Within PBE, TiVC₂ [R3̄m] is found to have a density of states N(E) averaged over approximately EF ± 0.2 eV of 0.424 states/eV per atom and a mean magnitude of the group velocity on the Fermi surface of 4.044 10⁵ m/s.
RuVCN [P3m1] was studied in PBE, where its density of states N(E) averaged over approximately EF ± 0.2 eV equals 0.519 states/eV per atom.
NaLiTe₂ [P6₃/mmc] was studied in LDA, where its density of states N(E) averaged over approximately EF ± 0.2 eV equals 0.123 states/eV per atom.
LuCuSn [P63mc] (-0.8% biaxial strain in the (10-10) plane) was studied in vdW-DF-C09, where its density of states N(E) averaged over approximately EF ± 0.2 eV equals 0.159 states/eV per atom, its strain energy equals 1.519 meV/atom and its mean biaxial stress (tension positive) equals -1.542 GPa.
Within WC, WMoN₂ [Pmm2] (under uniaxial strain of +1.5% in the [100] direction, other dimensions fixed) is found to have a density of states N(E) averaged over approximately EF ± 0.2 eV of 0.535 states/eV per atom and a mean magnitude of the group velocity on the Fermi surface of 5.263 10⁵ m/s.
fluorite-type CoSi₂ was studied in rSCAN, where its density of states N(E) averaged over approximately EF ± 0.2 eV equals 0.323 states/eV per atom and its mean magnitude of the group velocity on the Fermi surface equals 7.947 10⁵ m/s.
Within PW91, half-Heusler MgAuSn is found to have a density of states N(E) averaged over approximately EF ± 0.2 eV of 0.343 states/eV per atom and a mean magnitude of the group velocity on the Fermi surface of 9.951 10⁵ m/s.
CuSn₃ [C2/m] was studied in r2SCAN, where its density of states N(E) averaged over approximately EF ± 0.2 eV equals 0.426 states/eV per atom.
Hg₂O [Pn3̄m] was studied in PBE (remark: doubtful), where its density of states N(E) averaged over approximately EF ± 0.2 eV equals 0.325 states/eV per atom.
Within LDA, Zr₃TiN₄ [Pmmm] (+0.8% biaxial strain parallel to (010)) is found to have a density of states N(E) averaged over approximately EF ± 0.2 eV of 0.377 states/eV per atom.
Within LDA, Au₃In [P6̄m2] is found to have a density of states N(E) averaged over approximately EF ± 0.2 eV of 0.259 states/eV per atom.
Within PBEsol, AuAg₃In₃Ga [Amm2] (under biaxial strain of -3% in the (010) plane, other dimensions fixed) is found to have a density of states N(E) averaged over approximately EF ± 0.2 eV of 0.318 states/eV per atom.
FeIrNi₂ [Pmm2] (+1% axial strain in the [010] direction) was studied in PBE, where its density of states N(E) averaged over approximately EF ± 0.2 eV equals 1.193 states/eV per atom, its spin polarisation in the vicinity of the Fermi level equals -2.16 %, its maximum atom-resolved spin moment equals 2.862 μB, its strain energy equals 0.728 meV/atom and its uniaxial stress (tension positive) equals 1.882 GPa.
Sr2HfNbO6 [P4/mmm] was studied in PBEsol, where its density of states N(E) averaged over approximately EF ± 0.2 eV equals 0.256 states/eV per atom, its polycrystalline shear modulus in the Voigt-Reuss-Hill approximation equals 88.32 GPa, its E_VRH equals 227.6 GPa, its elastic constant C11 equals 291.0 GPa, its elastic constant C12 equals 162.2 GPa and its elastic constant C13 equals 83.05 GPa.
Ga₂S₂Se [P3̄m1] (at p = 4 GPa) was studied in LDA, where its density of states N(E) averaged over approximately EF ± 0.2 eV equals 0.451 states/eV per atom.
LuNbS₄ [I4̄m2] was studied in r2SCAN, where its density of states N(E) averaged over approximately EF ± 0.2 eV equals 0.119 states/eV per atom.
Sn₂Zn₂Se₃Te [P4/mmm] was studied in LDA, where its density of states N(E) averaged over approximately EF ± 0.2 eV equals 0.242 states/eV per atom, its polycrystalline shear modulus in the Voigt-Reuss-Hill approximation equals 31.75 GPa, its E_VRH equals 82.14 GPa, its elastic constant C11 equals 141.7 GPa, its elastic constant C12 equals 37.66 GPa and its elastic constant C13 equals 27.25 GPa.
A sheet of MoReSe₄ was studied in WC, where its density of states N(E) averaged over approximately EF ± 0.2 eV equals 0.472 states/eV per atom.
Pb₂OTe [R3̄m] was studied in PBE (remark: doubtful), where its density of states N(E) averaged over approximately EF ± 0.2 eV equals 0.024 states/eV per atom.
A sheet of VOCl (in-plane εxx = εyy = +2%) was studied in vdW-DF-C09, where its density of states N(E) averaged over approximately EF ± 0.2 eV equals 0.785 states/eV per atom, its spin polarisation in the vicinity of the Fermi level equals 99.97 %, its maximum atom-resolved spin moment equals 1.901 μB, its strain energy equals 7.559 meV/atom and its average in-plane stress (tensile positive) equals 2.995 N/m.
Within r2SCAN, Nb₃Mo₃C₄ [P4mm] (at p = 7.5 GPa) is found to have a density of states N(E) averaged over approximately EF ± 0.2 eV of 0.456 states/eV per atom.
Within PBEsol, YFe5 [P6/mmm] (-1% biaxial strain in the (0001) plane) is found to have a density of states N(E) averaged over approximately EF ± 0.2 eV of 0.872 states/eV per atom, a spin polarisation in the vicinity of the Fermi level of 4.80 %, a maximum atom-resolved spin moment of 1.926 μB, a strain energy of 2.412 meV/atom and a mean biaxial stress (tension positive) of -2.874 GPa.
TaNbV₂N₄ [Pmm2] was studied in PBE+SOC (remark: doubtful), where its density of states N(E) averaged over approximately EF ± 0.2 eV equals 0.123 states/eV per atom.
Within LDA, Ti₅RuAlC₃ [R3m] (+1% axial strain in the [0001] direction) is found to have a density of states N(E) averaged over approximately EF ± 0.2 eV of 0.441 states/eV per atom, a strain energy of 1.238 meV/atom and a uniaxial stress (tension positive) of 3.094 GPa.